Computed values

Q: What does PET-OMat-S (machine-learned potential) give for Hf3Zr3RuS in P1?
A: The vt (polycrystal) is 2.186 km/s and the Debye temperature derived from elastic moduli is 265.6 K.

Q: What does EAM (force field) give for ZrNi5Pt3 in Imm2?
A: The vt (polycrystal) is 1.955 km/s and the Debye temperature derived from elastic moduli is 278.4 K.